First-principles data

Within HSE06, 1T-PtS₂ [P3̄m1] is found to have a theoretical band-gap energy of 1.23 eV. In the lab, PtS2 (P-3m1) shows a band gap of 0.95 eV. Within PBE, GaOs₂Sc [Fm3̄m] is found to have a theoretical band-gap energy of 0.00 eV. BiCe₄O₄Cl [Cmmm] was studied in HSE06, where its theoretical band-gap energy equals 1.89 eV. CuLiO₂ [C2/m] was studied in HSE06+D3, where its theoretical band-gap energy equals 2.39 eV. GaLiSi₂N₄ [Cmc2₁] was studied in HSE06, where its theoretical band-gap energy equals 5.05 eV. Within r2SCAN+rVV10, TaI4 [Cmc21] is found to have a theoretical band-gap energy of 0.77 eV. GaAgB₄S₈ [P4̄] was studied in HSE06, where its theoretical band-gap energy equals 1.31 eV. Al₂La₂SrO₇ [I4/mmm] was studied in r2SCANh, where its theoretical band-gap energy equals 3.86 eV.